We ran DFT (r2SCAN) on the (100) surface of CaCoNiSi2 (I-4m2) (7.7 Å film) (remark: doubtful: the cells may differ in a second way, such as a distortion that only some of them made, so their differences needn't come from the stated change) and found that its ⟨d$_{NN}$⟩ is 2.329 Å, its slab thickness d between the centres of the outermost atoms is 6.333 Å and its separation of the closest pair of atoms is 2.149 Å.

When the (10-10) surface of LaNi2Ga (P63/mmc) (14.4 Å film) is calculated with DFT (r2SCAN), the ⟨d$_{NN}$⟩ is 2.494 Å, the slab thickness d between the centres of the outermost atoms is 13.01 Å and the separation of the closest pair of atoms is 2.357 Å.

We ran hybrid DFT (HSE06) on the PbHg$_{4}$Se$_{5}$(100) surface (Imm2, No. 44) (6.6 Å thick layer) and found that its ⟨d$_{NN}$⟩ is 2.652 Å, its slab thickness d between the centres of the outermost atoms is 5.012 Å and its separation of the closest pair of atoms is 2.600 Å.

We ran DFT (r2SCAN) on the ScZr$_{2}$Zn$_{5}$(100) surface (I4/mmm, No. 139) (8.9 Å thick layer) and found that its ⟨d$_{NN}$⟩ is 2.708 Å, its slab thickness d between the centres of the outermost atoms is 7.078 Å and its separation of the closest pair of atoms is 2.643 Å.

When the (100) surface of Pt5Ag4 (I4/mmm) (8.5 Å film) is calculated with DFT (r2SCAN), the ⟨d$_{NN}$⟩ is 2.727 Å, the slab thickness d between the centres of the outermost atoms is 7.397 Å and the separation of the closest pair of atoms is 2.649 Å.

When the Sc$_{2}$CrC$_{2}$(001) surface (C2/m, No. 12) (16.5 Å thick layer) is calculated with DFT (r2SCAN), the ⟨d$_{NN}$⟩ is 1.985 Å, the slab thickness d between the centres of the outermost atoms is 15.33 Å and the separation of the closest pair of atoms is 1.769 Å.

We ran DFT (r2SCAN) on the PdAu$_{2}$(11$\bar{2}$0) surface (R$\bar{3}$m, No. 166) (5.7 Å thick layer) and found that its ⟨d$_{NN}$⟩ is 2.730 Å, its slab thickness d between the centres of the outermost atoms is 4.130 Å and its separation of the closest pair of atoms is 2.721 Å.

We ran DFT (r2SCAN) on the Mn$_{2}$AlO$_{6}$(10$\bar{1}$0) surface (P$\bar{3}$1m, No. 162) (4.1 Å thick layer) and found that its ⟨d$_{NN}$⟩ is 1.786 Å, its slab thickness d between the centres of the outermost atoms is 2.891 Å and its separation of the closest pair of atoms is 1.760 Å.